Computed values

r2SCAN run on rhombohedral FeNb₃Zr₂ (space group R3̄m) finished: net magnetization = 0.0 μ_B/atom
r2SCAN run on hexagonal Ga₂CuMg₃Gd₃ (space group P6̄2m) finished: net magnetization = 0.0 μ_B/atom